{"formula": "potassium bismuth titanium oxide KBiTi2O6", "sg": "I4mm, #107", "xc": "hybrid DFT (HSE06)", "formation energy from the elements [eV per atom]": -2.50}
{"formula": "potassium manganese fluoride KMnF4", "sg": "Fdd2, #43", "xc": "DFT (r2SCAN)", "formation energy from the elements [eV per atom]": -2.94}
{"formula": "Ga2 Ge1 Te1", "sg": "I-42d, #122", "xc": "DFT-PBE", "formation energy from the elements [eV per atom]": -0.20}
{"formula": "Cd1 Fr2 Po4 Sn1", "sg": "Fddd, #70", "xc": "r²SCAN+rVV10", "formation energy from the elements [eV per atom]": -0.58}
{"formula": "calcium aluminum silicide CaAlSi", "sg": "P21/c, #14", "xc": "DFT (r2SCAN)", "formation energy from the elements [eV per atom]": -0.39}
{"formula": "intermetallic ZrVCo", "sg": "Pnma, #62", "xc": "DFT-PBEsol", "formation energy from the elements [eV per atom]": -0.21}
{"formula": "As3 Hf3 Ni3 Sb1", "sg": "R3c, #161", "xc": "DFT (r2SCAN)", "formation energy from the elements [eV per atom]": -0.77}
{"formula": "molybdenum oxide MoO3", "sg": "P-1, #2", "xc": "DFT (r2SCAN)", "formation energy from the elements [eV per atom]": -2.03, "measured": "MoO3 (Pnma): formation enthalpy -746.1 kJ/mol (298 K)"}
{"formula": "Ca2V3O8", "sg": "C2/m", "xc": "r²SCAN+U", "formation energy from the elements [eV per atom]": -2.84}
{"formula": "Li2Fe(SO4)2", "sg": "P-3", "xc": "r²SCAN+U", "formation energy from the elements [eV per atom]": -1.89}
{"formula": "cesium potassium cadmium phosphide Cs2KCd3P3", "sg": "P-62m, #189", "xc": "DFT (r2SCAN)", "formation energy from the elements [eV per atom]": -0.45}
{"formula": "intermetallic Fr2AgBi", "sg": "Cmcm, #63", "xc": "r²SCANh", "formation energy from the elements [eV per atom]": -0.40}